{"compound": "CaLaRhAu", "space_group": "Amm2", "method": "r²SCAN", "theoretical VBM–CBM gap [eV]": 0.00}
{"compound": "Tl2Dy2ZrSe6", "space_group": "C2/m", "method": "r2SCAN+rVV10", "remark": "4f levels left out", "theoretical VBM–CBM gap [eV]": 1.14}
{"compound": "ordered Ag3Ta0.5Nb0.5S4", "space_group": "P-4m2", "method": "HSE06", "theoretical VBM–CBM gap [eV]": 2.61}
{"compound": "CaZr2F10", "space_group": "C2/c", "method": "HSE06", "theoretical VBM–CBM gap [eV]": 8.20}
{"compound": "Cs4CaGe3Br12", "space_group": "Im-3m", "method": "HSE06", "theoretical VBM–CBM gap [eV]": 2.13}
{"compound": "CeMn2UO8", "space_group": "I-4", "method": "HSE06", "theoretical VBM–CBM gap [eV]": 1.84}
{"compound": "Co3Ir", "space_group": "Pnma", "method": "r²SCAN", "theoretical VBM–CBM gap [eV]": 0.00}
{"compound": "SrCu2Au3", "space_group": "P6/mmm", "method": "r²SCAN", "theoretical VBM–CBM gap [eV]": 0.00}
{"compound": "cesium guanidinate (CH4CsN3)", "space_group": "Pnma", "method": "HSE06", "theoretical VBM–CBM gap [eV]": 5.53}
{"compound": "Ce2AmN3", "space_group": "Immm", "method": "HSE06", "theoretical VBM–CBM gap [eV]": 0.00}
{"compound": "LaScMgSn2", "space_group": "I-4m2", "method": "HSE06", "theoretical VBM–CBM gap [eV]": 0.00}
{"compound": "PrPS4", "space_group": "I41/acd", "method": "HSE06", "remark": "4f levels left out", "theoretical VBM–CBM gap [eV]": 3.33}
{"compound": "Sr5Au2N2", "space_group": "C2/m", "method": "r2SCAN+rVV10", "theoretical VBM–CBM gap [eV]": 0.00}
{"compound": "La8NiIr5", "space_group": "I-4", "method": "r²SCAN", "theoretical VBM–CBM gap [eV]": 0.00}
{"compound": "SrZn2F6", "space_group": "P-31m", "method": "HSE06", "theoretical VBM–CBM gap [eV]": 7.13}
{"compound": "Np2AsSe", "space_group": "P4/mmm", "method": "r²SCAN", "theoretical VBM–CBM gap [eV]": 0.00}